DFT results

Within DFT-r2SCAN, the (0 2 1) Sc2Ni4Ga3 surface (Cmce) (nonmagnetic calculation) is found to have a work function φ of 3.93 eV.
Within DFT-r2SCAN, MgZnS2 (Pna21) (temperature: 300) is found to have a r2SCAN Boltzmann-transport lattice thermal conductivity κ_l along the best-conducting direction at 300 K of 13.45 W/m·K, a lattice contribution to the thermal conductivity at 300 K (directional average, single isotope per element, r2SCAN + BTE) of 13.15 W/m·K, a fractional four-phonon contribution to the inverse lifetime of heat-carrying phonons at 300 K from Boltzmann transport theory at the r2SCAN level of 8.5 %, a r2SCAN BTE mean free path Λ_50 at 50% thermal conductivity accumulation at 300 K of 191.2 nm, a lattice thermal conductivity along the a axis at 300 K from the Boltzmann transport equation with r2SCAN of 12.15 W/m·K and a b-axis κ_l at T = 300 K obtained by solving the BTE with the r²SCAN functional of 12.62 W/m·K.
the (10-13) ScHf2C3 surface (P-3m1) was studied in DFT-r2SCAN, where its specific surface energy equals 2.21 J/m2.
BaCuV2O7 (Pnma) was studied in r²SCAN+U with independent particles and r²SCAN+U's gap, where its difference in optical absorption threshold between polarizations equals 0.65 eV, its high-frequency dielectric constant ε_∞ in the independent-particle approximation equals 4.66, its optical absorption coefficient α at 589 nm equals 0.00 per μm and its theoretical maximum solar cell efficiency for a film 30 nm thick equals 1.6 %.